Calculated properties

Q: What does r2SCAN+rVV10 give for In2SiTe5 (P21/c)?
A: The volume per atom is 35.0 Å^3/atom.